Computed values

r2SCAN ΔSCF run on amorphous HfO2 sandwiched between TiN(001) electrodes, Hf atom (bonded to 5 O at 2.02 to 2.13 Å and 1 N at 2.19 Å; 2.3 Å into the amorphous HfO2 from the electrode's outer plane) in a stack (remark: atoms' shifts narrowly missed their lab check; one small model of the interface; the stack has a lower, rebuilt form; a final state screened by an electron from the metal, up to 1 eV under the poorly screened one; the oxide's binding energies are probably too high) finished: difference of the Hf 4f binding energy from that of gaseous HfF4 (the solid's counted from the Fermi level, and the gas's from the vacuum level) = -9.03 eV
r2SCAN ΔSCF run on TiN(111)/o-Hf0.5Zr0.5O2/TiN(111) capacitor with 5.6 excess O atoms/nm², Hf atom (bonded to 6 O at 2.07 to 2.48 Å and 1 C at 2.12 Å; bonded to the added C; 2.8 Å into the orthorhombic Hf0.5Zr0.5O2 from the electrode's outer plane that the polarization points towards) at C on O's site (1.4 Å outside the electrode's outer plane that the polarization points towards) in a stack (remark: atoms' shifts narrowly missed their lab check; one small model of the interface; the oxide has a head-to-head domain wall; a final state screened by an electron from the metal, up to 1 eV under the poorly screened one; the oxide's binding energies are probably too high) finished: difference of the Hf 4f binding energy from that of gaseous HfF4 (the solid's counted from the Fermi level, and the gas's from the vacuum level) = -8.91 eV
r2SCAN ΔSCF run on W(110)/a-HfO2/W(110) (+6.2 O/nm²), Hf atom (bonded to 8 O at 2.09 to 2.38 Å; 3.0 Å into the amorphous HfO2 from the electrode's outer plane) in a stack (remark: atoms' shifts narrowly missed their lab check; one small model of the interface; the stack has a lower, rebuilt form; a final state screened by an electron from the metal, up to 1 eV under the poorly screened one; the oxide's binding energies are probably too high) finished: difference of the Hf 4f binding energy from that of gaseous HfF4 (the solid's counted from the Fermi level, and the gas's from the vacuum level) = -8.17 eV
LAK ΔSCF on r2SCAN geometries run on amorphous HfO2 sandwiched between Ti3AlC(001) electrodes, Hf atom (bonded to 5 O at 2.05 to 2.26 Å, 1 Al at 3.07 Å and 1 Ti at 3.16 Å; 2.1 Å into the amorphous HfO2 from the electrode's outer plane) in a stack (remark: atoms' shifts narrowly missed their lab check; one small model of the interface; the stack's own moments are left out; a final state screened by an electron from the metal, up to 1 eV under the poorly screened one; the oxide's binding energies are probably too high) finished: difference of the Hf 4f binding energy from that of gaseous HfF4 (the solid's counted from the Fermi level, and the gas's from the vacuum level) = -9.66 eV
PBEsol ΔSCF on r2SCAN geometries run on monoclinic HfO2(010) between Mo(110) electrodes with 5.6 more O per nm², Hf atom (bonded to 6 O at 2.04 to 2.31 Å; 2.7 Å into the monoclinic HfO2(010) from the electrode's outer plane) in a stack (remark: atoms' shifts narrowly missed their lab check; one small model of the interface; a final state screened by an electron from the metal, up to 1 eV under the poorly screened one; the oxide's binding energies are probably too high) finished: difference of the Hf 4f binding energy from that of gaseous HfF4 (the solid's counted from the Fermi level, and the gas's from the vacuum level) = -8.99 eV
r2SCAN ΔSCF run on monoclinic HfO2(010) between Pt(111) electrodes, Hf atom (bonded to 7 O at 2.05 to 2.22 Å; 5.3 Å into the monoclinic HfO2(010) from the electrode's outer plane) in a stack (remark: atoms' shifts narrowly missed their lab check; one small model of the interface; the oxide's binding energies are probably too high) finished: difference of the Hf 4f binding energy from that of gaseous HfF4 (the solid's counted from the Fermi level, and the gas's from the vacuum level) = -9.05 eV
LAK ΔSCF on r2SCAN geometries run on monoclinic-phase HfO2(001) capacitor with TaC(001) electrodes, Hf atom (bonded to 6 O at 2.02 to 2.24 Å and 1 C at 2.74 Å; 2.8 Å into the monoclinic HfO2(001) from the electrode's outer plane) in a stack (remark: atoms' shifts narrowly missed their lab check; one small model of the interface; a final state screened by an electron from the metal, up to 1 eV under the poorly screened one; the oxide's binding energies are probably too high) finished: difference of the Hf 4f binding energy from that of gaseous HfF4 (the solid's counted from the Fermi level, and the gas's from the vacuum level) = -8.12 eV